β-CuBr (P63mc) by r²SCAN+rVV10 -> density 5.37 g/cm³, cohesive energy 3.11 eV/atom [lab value: CuBr (F-43m): density = 5 g/cm³, cohesive energy = 2.9 eV per atom]